Computed values

rhombohedral Ba1 Pb3(0001) slab (space group No. 166), slab thickness = 5.7 Å by DFT-LDA → work function φ 2.97 eV
hexagonal Al3 Ge2 Ni1 Y3(10-10) slab (space group No. 189), slab thickness = 17.9 Å by GAM → work function φ 3.06 eV
tetragonal Al2 Nb3(100) slab (space group No. 127), slab thickness = 10.4 Å by DFT (PBEsol) → work function φ 4.30 eV
Sc2Co2Si (space group Immm), (100) surface, 5.6 Å film by HISS → work function φ 3.65 eV
trigonal Al1 C2 Ta2 Zr3(11-20) slab (space group No. 156), slab thickness = 4.7 Å by HISS → work function φ 3.49 eV
orthorhombic Ge1 Ni1 Pd5 Si2(010) slab (space group No. 38), slab thickness = 11.3 Å by DFT (PBEsol) → work function φ 4.82 eV
trigonal O1 Sc6 Sn2(0001) slab (space group No. 164), slab thickness = 15.3 Å by r²SCAN+D3(BJ)-ATM → work function φ 3.82 eV
hexagonal Ag1 Al3 Ge2 Y3(10-10) slab (space group No. 189), slab thickness = 6.0 Å by hybrid DFT (HSE06) → work function φ 2.96 eV
monoclinic Au2 Sc2 Zn3(100) slab (space group No. 12), slab thickness = 8.8 Å by DFT (r2SCAN) → work function φ 3.72 eV
1T-tantalum(IV) telluride (space group No. 164), two-dimensional structure, layer count 2 by N12 → work function φ 4.12 eV
tetragonal Au1 Ga1 Sr4(110) slab (space group No. 123), slab thickness = 10.9 Å by vdW-DF-C09 → work function φ 1.62 eV
tetragonal C2 Si1 Ti1(100) slab (space group No. 115), slab thickness = 4.8 Å by DFT (r2SCAN) → work function φ 4.49 eV
monoclinic Al3 Ga8(100) slab (space group No. 12), slab thickness = 8.5 Å by DFT (r2SCAN) (remark: doubtful: the cells may differ in a second way, such as a distortion that only some of them made, so their differences needn't come from the stated change) → work function φ 4.42 eV
tetragonal Hf2 Ni2 Sn1(101) slab (space group No. 136), slab thickness = 9.7 Å by hybrid DFT (HSE06) → work function φ 3.81 eV
Ga3 Y1 Zn1, thin (100)-oriented layer, approx. thickness 8 Å, Al instead of the outermost Ga by DFT (r2SCAN) → work function φ 4.25 eV
CoNi2Al4 (space group R-3m), (0001) surface, 19.4 Å film by DFT (PBEsol) → work function φ 4.26 eV